Computed values

r2SCAN predicts that ScNbN2 (P63/mmc) has a bulk modulus of 279 GPa.
r2SCAN+U gives Sr4Cu2O7 (C2/m) a bulk modulus of 77 GPa.